Computed values

Within harmonic transition-state theory on r2SCAN+rVV10//rev-vdW-DF2, the reaction Ru(PhEt)(chd)* → Ru(chd)* + PhEt* on Ru(10-11) (PhEt: ethylbenzene, chd: 1,3-cyclohexadiene) (remark: the same calculation in rev-vdW-DF2 missed its lab check on barriers; an adsorbate's ring lies on the surface, and has nearly left its metal; the path may rise further; only an estimate, as no saddle converged) is found to have a log10 of the backward rate constant in s⁻¹ (300 °C, per site at unit coverages) of -24.6.